Calculated properties

C (space group Fd-3m), Si on C's site next to interstitial C, charge +1, spin 1/2, about Cs symmetry, nucleus: C with 4 C at 1.51 to 1.55 Å, 2.3 Å from the atom with the most spin, mean of 2 alike
functional: r²SCAN on HSE06 geometries
remark: in a test radical the isotropic part was over 25% off the all-electron value
isotropic HFCC for ¹³C: 34.3 MHz
axial component b of the carbon-13 hyperfine tensor (A∥ = a + 2b): 4.66 MHz

3C-SiC (space group F-43m), Al on Si's site next to C on Si's site, 3C polytype, charge 0, spin 1/2, about Cs symmetry, nucleus: C with 4 C at 1.59 to 1.69 Å, part of the defect, 1.59 Å from the atom with the most spin
functional: r²SCAN on HSE06 geometries
remark: in a test radical the isotropic part was over 25% off the all-electron value
isotropic HFCC for ¹³C: -14.8 MHz
axial component b of the carbon-13 hyperfine tensor (A∥ = a + 2b): 1.22 MHz

α-alumina (space group No. 167), zinc–carbon complex (Zn_Al–C_Al), charge -1, spin 1/2, about C1 symmetry, nucleus: C with 3 O at 1.36 to 1.40 Å, part of the defect and with the most spin
functional: r²SCAN on HSE06 geometries
remark: in a test radical the isotropic part was over 25% off the all-electron value
isotropic HFCC for ¹³C: 435 MHz
axial component b of the carbon-13 hyperfine tensor (A∥ = a + 2b): 83.4 MHz

cubic boron nitride, carbon–beryllium complex (C_N–Be_B), charge -1, spin 1/2, about C3v symmetry, nucleus: C with 3 B at 1.55 Å and 1 Be at 1.82 Å, part of the defect and with the most spin
functional: r²SCAN on HSE06 geometries
remark: in a test radical the isotropic part was over 25% off the all-electron value
isotropic HFCC for ¹³C: 78.1 MHz
axial component b of the carbon-13 hyperfine tensor (A∥ = a + 2b): 63.2 MHz

ordered Hf₀.₅Zr₀.₅O₂ (space group No. 7), carbon–aluminum complex (C_O–Al_Zr), polar orthorhombic phase, Hf and Zr in alternate (001) planes, charge 0, spin 1/2, on the O site with 1 Hf and 2 Zr at a mean 2.11 Å, about C1 symmetry, nucleus: C with 1 O at 1.48 Å, 1 Al at 1.94 Å and 1 Hf at 2.31 Å, part of the defect and with the most spin
functional: DD-PBE0 on HSE06 geometries
isotropic HFCC for ¹³C: 80.2 MHz
axial component b of the carbon-13 hyperfine tensor (A∥ = a + 2b): 67.5 MHz
net spin within the atom's Voronoi cell: 0.749 electrons

monoclinic gallium oxide, lithium–carbon complex (Li_Ga–C_O), charge +1, spin 1/2, on the Ga site with 6 O at a mean 2.00 Å and the O site with 4 Ga at a mean 2.01 Å, about Cs symmetry, nucleus: C with 2 O at 1.39 Å, 1 Ga at 2.01 Å and 1 Li at 2.11 Å, part of the defect and with the most spin
functional: PBEsol on HSE06 geometries
remark: this charge is never the stable one
isotropic HFCC for ¹³C: 108 MHz
axial component b of the carbon-13 hyperfine tensor (A∥ = a + 2b): 60.0 MHz
net spin within the atom's Voronoi cell: 0.529 electrons

monoclinic ZrO2 (space group P21/c), C on O's site next to Mg on Zr's site, charge 0, spin 1, on the O site with 3 Zr at a mean 2.09 Å, about C1 symmetry, nucleus: C with 1 O at 1.32 Å, 3 Zr at 2.36 to 2.71 Å and 1 Mg at 2.40 Å, part of the defect and with the most spin
functional: DD-PBE0 on HSE06 geometries
isotropic HFCC for ¹³C: 45.1 MHz
axial component b of the carbon-13 hyperfine tensor (A∥ = a + 2b): -30.0 MHz
net spin within the atom's Voronoi cell: 1.185 electrons